compound & symmetry & functional & conduction-band effective mass [m_0] \\
\hline
Bi2InCrO6 & P21/c & r2SCAN+U & 0.69 \\